Computed values

r²SCAN+rVV10 predicts that single Ir atom on freestanding 1T-PtS2 monolayer with one S vacancy in the top S layer (adatom arriving from the upper side, at its relaxed position) (remark: this method missed its lab check) has an out-of-plane position relative to the sheet center plane of 1.40 Å. transition-state theory on optB88-vdW//r²SCAN+rVV10 predicts that the reaction O-H* + Mo(NMe2)4 → O-Mo(NMe2)3* + HNMe2 (Mo(NMe2)4 = tetrakis(dimethylamido)molybdenum) at a full inhibitor layer of (dimethylamino)trimethylsilane (bound by SiMe3(NMe2) + H* → SiC3H9* + C2H7N; 2.8 per nm²) on amorphous SiO2 with 4.1×10¹⁴ OH/cm² (at a gas pressure of 10 Pa, in a 1.45 nm² simulation cell) (remark: not checked against measurements; from a constrained structure, not a true saddle; one patch of a glass that a learned potential made; the slab has a lower form; with estimated vibrations) has a log10 of the net rate per site in s⁻¹ at 150 °C, ignoring competing reactions of -27.4, a log10 of the net rate per site in s⁻¹ at 250 °C, ignoring competing reactions of -23.1 and a log10 of the net rate per site in s⁻¹ at 350 °C, ignoring competing reactions of -20.2. r2SCAN predicts that an O atom (bonded to 2 In, 1 Ga and 1 Zn; 3.44 Å from the defect) at interstitial H (charge -1; as a hydroxyl; nearest metals Ga at 2.4 Å, In at 2.6 Å, In at 2.6 Å, Zn at 3.0 Å and Ga at 3.2 Å) in amorphous InGaZnO4 (cooled at 270 K/ps) (remark: not checked against measurements; a learned potential made the glass; it may ionize in a larger cell; metals trap two of the electrons, and in HSE06 such forms are almost never as stable as charge +1; includes a lasting rearrangement of the glass; without the cell's charged background, about 0.2 eV higher per unit of positive charge; with the core hole its sign may differ) has an initial-state O 1s binding energy relative to the average for oxygen in the defect-free film of 0.12 eV and an initial-state ΔBE(O 1s) vs. the same atom without the defect of -0.03 eV. r²SCAN+rVV10 gives orthorhombic Pca2₁ Hf0.5Zr0.5O2 (on a (001) polar-phase template at +1% epitaxial strain, in its own energetically favored orientation, one Hf16Zr16O64 quasirandom configuration) a cell volume per cation of 33.83 Å3 and an average in-plane normal stress, (σ_1 + σ_2)/2, tension positive of 3.0 GPa. r²SCAN+rVV10 predicts that the reaction SiH3CH3(g) → SiH2CH3* + H* (dissociative adsorption) at the two atoms of the upper terrace's last dimer (bare Si and bare Si) on clean Si(001)-(2×1) surface with rebonded SB step edges (surface supercell of 4.73 nm²) (remark: this method missed its lab check on barriers; the steps were kept buckled, though a level form with spins is lower in some methods) has an E_TS relative to separated reactants of -0.20 eV and a barrier for the reverse reaction of 1.99 eV. scalar-relativistic r²SCAN gives a neutral I atom interacting with a neutral Tl atom in vacuum (lowest state found, a positive value means Tl is the positive end of the dipole) a dipole moment with the atoms 0.4 Å apart of -2.12 D, a dipole moment with the atoms 0.45 Å apart of -2.40 D, a dipole moment with the atoms 0.5 Å apart of 0.19 D, a dipole moment with the atoms 0.6 Å apart of -0.88 D, a dipole moment with the atoms 0.7 Å apart of -0.75 D and a dipole moment with the atoms 0.8 Å apart of 1.43 D. PBE0-D3(BJ)//ωB97X-D3(BJ) predicts that gaseous RhCp(N2) (name: (cyclopentadienyl)(dinitrogen)rhodium) (remark: not checked against measurements; a ground state's spin is unsure) has a vertical ionization potential of 6.78 eV, an IP_ad of 6.53 eV, an EA (vertical) of 0.83 eV and an EA (adiabatic) of 1.15 eV. r²SCAN-D4//ωB97X-D3(BJ) predicts that gaseous MoCl3Br2⁺ (singlet, cation of: dibromotrichloromolybdenum) (remark: a ground state's spin is unsure) has a singlet-to-triplet electronic energy change of 0.58 eV. ωB97X-D3(BJ) predicts that gaseous MoO2Cl2(SMe2)⁺ (doublet, rearranged, cation of: dichloro(dimethyl sulfide)dioxomolybdenum) has a lowest Hirshfeld spin population among the oxygen atoms of -0.02, a maximum Hirshfeld atomic spin population for O of 0.04, a lowest Hirshfeld spin population among the chlorine atoms of 0.04 and a maximum Hirshfeld atomic spin population for Cl of 0.11. vdW-DF2 predicts that adsorbed SiCl4 on clean ZrN(100) (coverage 0.73 per nm², reacted: split into SiCl3 (on Zr) and Cl (on Zr), 1 Si-Cl bond opened) (remark: the same calculation in r2SCAN+rVV10 missed its lab check; other products may be lower) has a reactive chemisorption energy, gas-phase reference (negative = exothermic) of -4.02 eV. rev-vdW-DF2 gives the reaction C2H2* → CHC* + H* on Rh(211) a breaking C-H bond distance at the TS of 1.55 Å, an absolute value of the transition-state imaginary frequency, frozen slab of 759 1/cm, a Bader charge on the adsorbate in the transition state (net) of -0.45 e and a zero-point vibrational energy correction to the forward reaction barrier of -0.15 eV. LDA predicts that wurtzite GaN with Gd on 25% of the cation sites (stress-free, one quasi-random Ga36Gd12N48 cell, single domain) (remark: the same calculation in r2SCAN+rVV10 missed its lab check) has a piezoelectric coefficient d33 of 10.6 pm/V, a piezoelectric coefficient d31 of -5.0 pm/V, a piezoelectric coefficient d15 of -5.5 pm/V and a clamped-film piezoelectric coefficient d33,f along c of 6.01 pm/V. r²SCAN on r²SCAN+rVV10 geometries predicts that a surface Mo atom (bonded to 10 Mo, and to 2 C and N of the adsorbate; level with the adsorbate-free surface's top heavy atom) beside intact adsorbed imidazole on clean (110) surface of molybdenum (adsorbed at an areal density of 0.89/nm²) has a Mo Bader charge (ground state) of 0.38 e and a Bader atomic charge q(Mo) in the core-hole final state, hole charge counted of -0.08 e. HSE06 + Boltzmann transport with a constant mean free path gives Bi2Nb3S6 (bismuth niobium sulfide) in P63/mcm (at the r2SCAN equilibrium geometry) (remark: the same calculation in r2SCAN missed its lab check) a 295 K Hall concentration (unsigned, from the mean Hall coefficient) of 0.452 ×10²² cm⁻³ and a Hall mobility μ_H at 295 K per nanometer of mean free path of 4.08 cm2/V·s. r2SCAN predicts that a Zn atom (bonded to 4 O at 1.92 to 2.00 Å) in amorphous phase of In-Ga-Zn-O with 3:1:2 cation stoichiometry (defect-free quenched configuration #5) (remark: such values missed their lab check; a learned potential made the glass) has a C_Q(⁶⁷Zn) of 24.3 MHz and an asymmetry η_Q of the quadrupole coupling tensor of 0.75. rev-vdW-DF2//r²SCAN+rVV10 predicts that the reaction Co(C5H5)(CO)* → Co(C5H5)* + CO* (further dissociation; following CoCp(CO)2 → Co(C5H5)(CO)* + CO*; the grafted Co is bonded to three Ir of the surface) on bare Ir(111) (1.02 nm² cell) (remark: not checked against measurements; a structure isn't fully relaxed; its electronic state is in doubt; other bonds change too; the saddle may be that of another motion) has a barrier for the reverse reaction of 0.52 eV.